DFT results

At the transition-state theory on RPBE//r2SCAN+rVV10 level, the etch step (*O)3Si(OCH3) + HF(g) + HF(g) → (*O)2SiF(OCH3) + *OH + HF(g) (HF breaking the Si-O back bond, with a second HF as the proton's relay) on α-cristobalite SiO2(101) with 4.9 × 10¹⁴ OCH3 cm⁻² (cell area 1.63 nm²) (remark: r2SCAN+rVV10 missed its lab check on barriers; the products lie above the transition state) shows a log10 of the forward rate constant (s⁻¹) at 25 °C, starting from the adsorbed reactant of -12.2, a log10 of the forward rate constant (s⁻¹) at 250 °C, starting from the adsorbed reactant of -2.4 and a log10 of the forward rate constant (s⁻¹) at 600 °C, starting from the adsorbed reactant of 2.8. At the r2SCAN with half a core hole level, an O atom (neighbours Ga at 1.78 Å (which has 4 O), Ga at 1.78 Å (4 O)) in amorphous In-Ga oxide (In:Ga = 1:5) (defect-free, quenched sample 6, 1 eV broadening, energy scale calibrated to ZnO's measured peak) (remark: such values missed their lab check; a learned potential made the glass) shows an O K-edge absorption onset at a cross section of 0.25 Mb of 531.85 eV, an O K-edge XAS centroid (528–548 eV) of 538.83 eV, an O K-edge NEXAFS peak position (1st of 3) of 534.4 eV, an energy of the 2nd of 3 peaks in the O K-edge XANES of 536.3 eV and a hν at O K-edge XAS peak 3 of 3 of 538.2 eV.